{"formula": "volume diffusion of N in BCC Mo", "xc": "DFT (r2SCAN)", "remark": "this method missed its lab check", "excess energy of N on a substitutional site over the most favorable N configuration there [eV]": 1.05, "energy difference between interstitial N and the most stable state of N there [eV]": 0.00}
{"formula": "grain boundary diffusion of N along the Σ3(111)[1-10] symmetric tilt boundary of fcc Rh", "xc": "DFT (PBEsol)", "remark": "the same calculation in r2SCAN missed its lab check", "excess energy of N on a substitutional site over the most favorable N configuration there [eV]": 1.04, "energy difference between interstitial N and the most stable state of N there [eV]": 0.00}